Calculations on Al5GaP6Si6 (space group Cm) with HSE06 yield a calculated band gap of 1.75 eV.
With HSE06, we obtain for FeAsP (space group P2/m) a calculated band gap of 1.18 eV.
Calculations on a thin (010)-oriented layer of AsIrTe (thickness ~12 Å, Se replacing the outermost Te atoms) with evGW0@r2SCAN yield a calculated band gap of 1.42 eV.
Calculations on a BC2CsF8(010) slab (space group P2_1/m) (11.3 Å thick film) with HSE06 yield a calculated band gap of 7.58 eV.
With WC, we obtain for MgTiO3 (space group P-1) a calculated band gap of 3.59 eV. Experimentally, MgTiO3 (R-3) has a band gap of 3.7 eV (298 K).
With HSE06, we obtain for a Ca3Sn(10-10) slab (space group P6_3/m) (12.4 Å thick film) a calculated band gap of 0.00 eV.
Calculations on NbO8TiW2 (space group Imm2) with PBEsol+DMFT yield a calculated band gap of 0.00 eV.
Calculations on an ultrathin sheet of MgMn2O8 (space group P-3m1) (thickness of 3 layers) with HSEsol yield a calculated band gap of 2.87 eV.
With r2SCAN+SOC, we obtain for a SeTi3(100) slab (space group I-4) (10.1 Å thick film) a calculated band gap of 0.00 eV.
Calculations on AcZnAsO (space group P4/nmm) with HSE06 yield a calculated band gap of 1.18 eV.
Calculations on zinc-blende ZnS (space group F-43m) with PBEsol yield a calculated band gap of 2.08 eV. Experiment gives it a band gap of 3.84 eV (β, zincblende).
Calculations on Ca5Mg (space group P-6m2) with HSE06 yield a calculated band gap of 0.00 eV.